First-principles data

1. Cu3TeS3F (R3m): sX-LDA theoretical smallest direct gap 2.080 eV, hole mass (harmonic mean over directions) 0.620 m_e
2. MoNb9 (P4/mmm): BEEF-vdW theoretical band gap 0.0 eV
3. Ba3HfMn2O9 (P3m1): r²SCAN (remark: doubtful) mean electron effective mass 0.60 electron masses
4. LaCoGe (P4/nmm): DFT-LDA net magnetic moment 0.1 μB per atom
5. Mg3WN4 (C2/m), +1% equibiaxial strain in (001), other strain components zero: RS-DDH theoretical smallest direct gap 4.136 eV
6. CsVF6 (F-43m): HSE (remark: doubtful: it includes the strain energy of another functional's geometry) formation energy -2.9 eV per atom
7. Li8SnPbO8 (Amm2): PET-OMAD-S+D3(BJ) (machine-learned potential) volume 10 Å³ per atom
8. CoCl2 (P-3m1): PBEsol+DMFT largest lasting moment of a d shell in the paramagnet 2.875 μB, largest instantaneous moment of a d shell 2.897 μB